Simulation summary

ordered RuP0.5As0.5 (Pmc2_1, orthorhombic), (010) surface, slab thickness = 13.0 Å
functional: DFT (PBEsol)
remark: doubtful: it includes the strain energy of another functional's geometry
γ_surf: 2.3 J/m^2

ordered Hf0.5Ti0.5N (C2/m, monoclinic), (010) surface, slab thickness = 7.7 Å
functional: r2SCAN meta-GGA
remark: doubtful: it includes the strain energy of another functional's geometry
γ_surf: 3.0 J/m^2

RbAuO (I4/mmm, tetragonal), (110) surface, slab thickness = 7.0 Å
functional: DFT-LDA
remark: doubtful: it includes the strain energy of another functional's geometry
γ_surf: 0.4 J/m^2

Ta2NbTe6 (C2/m), (010) surface, 7.2 Å film
functional: PET-MAD-S 1.6 (machine-learned potential)
γ_surf: 0.5 J/m^2

antifluorite Li2Se, (110) surface, slab thickness = 17.0 Å
functional: MS2
remark: doubtful: it includes the strain energy of another functional's geometry
γ_surf: 0.5 J/m^2

MnP-type PtSi, (010) surface, slab thickness = 7.2 Å
functional: DFT-LDA
remark: doubtful: it includes the strain energy of another functional's geometry
γ_surf: 1.8 J/m^2

L12 VPt3, (111) surface, slab thickness = 6.8 Å
functional: DFT (PBE)
γ_surf: 1.7 J/m^2

zuktamrurite (FeP2), (010) surface, slab thickness = 11.3 Å
functional: r2SCAN meta-GGA
remark: doubtful
γ_surf: 1.8 J/m^2

MgV2O6 (C2/m, monoclinic), (010) surface, slab thickness = 6.9 Å
functional: r2SCAN meta-GGA
γ_surf: 0.6 J/m^2

TiWSi4 (F222), (110) surface, 6.0 Å film
functional: optB86b-vdW
remark: doubtful: it includes the strain energy of another functional's geometry
γ_surf: 2.7 J/m^2

PdAuSn8 (C222, orthorhombic), (100) surface, slab thickness = 9.9 Å
functional: DFT (PBE)
γ_surf: 0.6 J/m^2

IrPt4 (I4/m, tetragonal), (001) surface, slab thickness = 7.9 Å
functional: DFT-LDA
remark: doubtful: it includes the strain energy of another functional's geometry
γ_surf: 2.8 J/m^2

ZrTiN2 (Pmmn), (100) surface, 4.6 Å film
functional: revPBE
remark: doubtful: it includes the strain energy of another functional's geometry
γ_surf: 2.4 J/m^2

YScO3 (P3m1), (11-20) surface, 7.1 Å film
functional: MACE-MPA-0 (machine-learned potential)
γ_surf: 1.2 J/m^2

zinc-blende CdTe (F-43m), (110) surface, 9.2 Å film
functional: DFT (PBEsol)
γ_surf: 0.3 J/m^2

PdSe2 (Pa-3, cubic), (100) surface, slab thickness = 9.3 Å
functional: DFT (PBEsol)
γ_surf: 0.3 J/m^2